Calculated properties

(100)-oriented ordered Si0.5Ge0.5 surface (Pmma, no. 51), slab thickness 5.9 Å, H-passivated
functional: HSEsol
calculated lowest direct band-gap energy E_dir: 2.158 eV